First-principles data

PBE predicts that rhombohedral BiFeO3 (R3c) (+1% biaxial strain in the (0001) plane) has a strain perpendicular to the (0001) plane of -0.672 %.
PBE gives SnSiC2 (P3m1) (+1.2% biaxial strain in the (0001) plane) a strain perpendicular to the (0001) plane of -0.335 %.
rev-vdW-DF2 predicts that Ge3BiGaTe6 (R3m) (+1.2% biaxial strain in the (0001) plane) has a strain perpendicular to the (0001) plane of -1.471 %.
PBEsol gives manganese monosulfide (R-3m) (biaxially strained by +1.6% in the (0001) plane) a strain perpendicular to the (0001) plane of -1.431 %.
PBE gives wurtzite zinc telluride (biaxially strained by +2.4% in the (0001) plane) a strain perpendicular to the (0001) plane of -1.160 %.
PBEsol gives ZrTi2 (P6/mmm) (biaxially strained by +1.5% in the (0001) plane) a strain perpendicular to the (0001) plane of -0.932 %.
PBE predicts that WC-type NbN (P-6m2) (-1.6% biaxial strain in the (0001) plane) has a strain perpendicular to the (0001) plane of 0.584 %.
PBE+D3(BJ) predicts that CdCl2 (R-3m) (+2% biaxial strain in the (0001) plane) has a strain perpendicular to the (0001) plane of -2.013 %.
PBEsol gives ordered Zr0.5Ti0.5Mo2N3 (P-3m1) (biaxially strained by +2.25% in the (0001) plane) a strain perpendicular to the (0001) plane of -1.191 %.
PBEsol predicts that Au5Ag6In3 (P3m1) (biaxially strained by -1.5% in the (0001) plane) has a strain perpendicular to the (0001) plane of 1.631 %.
PBE gives CoNi2Cu2 (R3m) (+0.5% biaxial strain in the (0001) plane) a strain perpendicular to the (0001) plane of -0.308 %.
r2SCAN+D3(BJ) predicts that ordered In0.375Ga0.625Se0.75S0.25 (P3m1) (biaxially strained by -1% in the (0001) plane) has a strain perpendicular to the (0001) plane of 0.594 %.
PBE+D3(BJ) gives ordered W0.5Mo0.5Se2 (P-3m1) (biaxially strained by +1.5% in the (0001) plane) a strain perpendicular to the (0001) plane of -0.574 %.
PBEsol predicts that CsLaS2 (R-3m) (biaxially strained by +1% in the (0001) plane) has a strain perpendicular to the (0001) plane of -0.736 %.
r2SCAN predicts that ordered CoGe0.25Si0.75 (R3) (biaxially strained by +0.5% in the (0001) plane) has a strain perpendicular to the (0001) plane of -0.371 %.
PBE+D3(BJ) gives Pt3SSe5 (P3m1) (biaxially strained by -2% in the (0001) plane) a strain perpendicular to the (0001) plane of 3.163 %.
PBEsol gives ordered CdS0.5Te0.5 (P3m1) (biaxially strained by +3% in the (0001) plane) a strain perpendicular to the (0001) plane of -2.545 %.
PBEsol gives GaAlO3 (R3m) (biaxially strained by -1% in the (0001) plane) a strain perpendicular to the (0001) plane of 0.572 %.
PBEsol predicts that CdZn3O4 (P3m1) (+0.75% biaxial strain in the (0001) plane) has a strain perpendicular to the (0001) plane of -0.770 %.
PBEsol gives hexagonal close-packed ruthenium metal (biaxially strained by +1% in the (0001) plane) a strain perpendicular to the (0001) plane of -0.554 %.
PBEsol predicts that ordered Cd0.5Zn0.5O (R3m) (biaxially strained by +1% in the (0001) plane) has a strain perpendicular to the (0001) plane of -0.898 %.
PBEsol predicts that Ga2ScInO6 (R3) (biaxially strained by -2% in the (0001) plane) has a strain perpendicular to the (0001) plane of 1.797 %.
PBEsol gives NaMoO2 (R-3m) (biaxially strained by +2.4% in the (0001) plane) a strain perpendicular to the (0001) plane of -1.476 %.
PBEsol predicts that Chevrel-phase BaMo6S8 (biaxially strained by -0.8% in the (0001) plane) has a strain perpendicular to the (0001) plane of 0.301 %.
PBEsol gives ZrTi3MoN5 (R3m) (biaxially strained by -0.8% in the (0001) plane) a strain perpendicular to the (0001) plane of 0.689 %.
PBE gives ordered PbZr0.6Ti0.4O3 (R3m) (biaxially strained by +1.2% in the (0001) plane) a strain perpendicular to the (0001) plane of -0.769 %.
PBE predicts that TiO2 (P3221) (+1.6% biaxial strain in the (0001) plane) has a strain perpendicular to the (0001) plane of -2.120 %.
PBE gives Au2AlPbO4 (P-6m2) (+1% biaxial strain in the (0001) plane) a strain perpendicular to the (0001) plane of -0.558 %.
PBE+D3(BJ) predicts that Sn2S3Se (P3m1) (-1% biaxial strain in the (0001) plane) has a strain perpendicular to the (0001) plane of 0.775 %.
PBEsol gives ordered In0.5Ga0.5P0.5As0.5 (P3m1) (biaxially strained by -2.4% in the (0001) plane) a strain perpendicular to the (0001) plane of 1.167 %.
r2SCAN predicts that ordered Sn0.875Si0.125 (P3m1) (biaxially strained by +1.5% in the (0001) plane) has a strain perpendicular to the (0001) plane of -0.627 %.
PBEsol predicts that Ti5W3C4 (R3m) (biaxially strained by +0.5% in the (0001) plane) has a strain perpendicular to the (0001) plane of -0.379 %.